{"compound": "clean W(110) surface", "system": "C atom (bonded to 3 H and Al) of intact adsorbed AlMe2(OiPr), coverage 0.88 per nm²", "method": "r2SCAN on r2SCAN+rVV10 geometries", "remark": "at best metastable, as a reacted form is lower", "Bader charge of C (ground state) [e]": -0.71, "Bader charge of C (with the core hole, counting its charge) [e]": -1.37, "adsorbate's gain of Bader electrons with the core hole (which overstates the charge transfer)": 0.65}
{"compound": "monoclinic HfO2", "system": "lanthanum atom occupying a hafnium lattice site complexed with a carbon atom occupying an oxygen lattice site (La_Hf–C_O), on the O site with 4 Hf neighbours at a mean 2.20 Å, net spin 1 μB at charge -2 and 0 μB at charge -3, in a metastable form at charge -3", "method": "DD-r2SCAN", "remark": "the pair isn't bound at some charges", "mass-weighted displacement ΔQ between the charge states (-2/-3) [amu^½ Å]": 2.84, "largest displacement of an atom between the charge states (-2/-3) [Å]": 0.11}